Simulation summary

DFT-r2SCAN predicts that trigonal GdMgCuAs2 in P3m1, no. 156 has a formation energy of -1.0 eV per atom.